Ga2Al6As5Sb3 (Cm, No. 8), neutral As vacancy defect (site 3 of 5), 32-site supercell by MS0 (remark: doubtful) -> total spin magnetic moment of the cell 0.318 μ_B, largest single-site spin moment (m_max) 0.054 μ_B
RbVBr3 (rubidium vanadium bromide) (P63/mmc, No. 194), neutral Rb vacancy defect, 30-site supercell by DFT (PBEsol) -> total spin magnetic moment of the cell 17 μ_B, largest single-site spin moment (m_max) 2.468 μ_B
Rb2PtAs2 (C2/c), neutral Li interstitial, 30-atom cell by MVS -> total spin magnetic moment of the cell 1 μ_B, largest single-site spin moment (m_max) 0.266 μ_B
SiO2 (Pmma, No. 51), neutral Si vacancy defect (site 2 of 2), 36-site supercell by PBEsol+SOC -> total spin magnetic moment of the cell 3.998 μ_B, largest single-site spin moment (m_max) 0.734 μ_B, magnitude of the largest atomic orbital magnetic moment 0.004 μ_B
InAl4AsSb4 (R3m), neutral Sb vacancy (site 2 of 4), 70-atom cell by r2SCAN meta-GGA (remark: doubtful) -> total spin magnetic moment of the cell 0.500 μ_B, largest single-site spin moment (m_max) 0.076 μ_B
rhombohedral BaTiO3 (R3m, No. 160), substitutional Mg on the Ti site, substitution level 1/7 by WC -> total spin magnetic moment of the cell 2 μ_B, largest single-site spin moment (m_max) 0.120 μ_B
Hg3ZnSeTe3 (R3m, No. 160), substitutional Bi on the Te site (next to 4 Hg), substitution level 1/12 by SOGGA11 (remark: doubtful: the moment doesn't fit the electron count, so bands are partly filled on this k-mesh) -> total spin magnetic moment of the cell 0.562 μ_B, largest single-site spin moment (m_max) 0.101 μ_B
PbAl2TiO6 (lead aluminum titanium oxide) (C2/c, No. 15), neutral H interstitial, 40-site supercell by r2SCAN meta-GGA -> total spin magnetic moment of the cell 1 μ_B, largest single-site spin moment (m_max) 0.161 μ_B